Computed values

Formula & Space group & experiment & Functional & Magnetic moment per atom [Bohr magnetons per atom] \\
\hline
Ni$_3$Cu$_3$InSn & Pmm2 & - & AM05 & 0.00 \\
MnCo$_2$Cr$_2$O$_8$ & C2/m & - & PBE+U & 0.08 \\
FeNi & Pm-3m & Fe0.5Ni0.5 (alloy, Fm-3m): saturation moment per atom = 1.56 μB (single crystal, 300 K, disordered, volume magnetization) & DFT-r2SCAN & 1.89 \\
TiTaO$_4$ & P$\bar{4}$m2 & - & DFT-PBE & 0.15 \\